Calculated properties

tetragonal RhBa2O4 (I4/mmm), (001) slab / r2SCAN / ΔE_ads of undissociated H2 at the r²SCAN level: -0.15 eV
Ba3Sr6Mg6Cu6As4P8 (C2/m) / HSE06 / computed energy band gap: 1.11 eV
monoclinic SiAsSe (C2) / DD-r²SCANH with spin-orbit coupling / computed energy band gap: 3.02 eV
hexagonal InTiB (P-6m2), (0001) slab / PBEsol / workfunction: 4.12 eV
HfC (P63/mmc) / r2SCAN / ΔH_f: -0.96 eV per atom [measured: HfC (cubic face-centered, Fm-3m): formation enthalpy -1.19 eV/atom]
cubic Sc3YS6 (Ia-3) / HSE06 / computed energy band gap: 2.56 eV
tetragonal AlLaBr6 (P4_122), (201) slab / r2SCAN / E_surf: 0.10 J/m^2
tetragonal AlTiIr2 (I4/mmm) / OFR2 / ΔH_f: -1.01 eV per atom
ScNiB4 (Pbam) / r2SCAN / bulk modulus B_0: 220 GPa
triclinic Hg2OCl2 (P-1) / r²SCAN+D4 / energy relative to the most stable decomposition products: 20 meV atom⁻¹
tetragonal Ti2MnO6 (P4_2/mnm), (110) slab, on: cation / r²SCAN+U / H2O adsorption energy at a metal or metalloid cation site: -1.03 eV / NH3 adsorption energy at a metal or metalloid cation site: -1.54 eV
tetragonal HfScAgSe2S2 (P4_122), (110) slab, slab: large / the study of adsorption in HSE06+D4 (starting from r²SCAN's structures) / energy of adsorption of CO from the D4-corrected HSE06 hybrid functional: -0.72 eV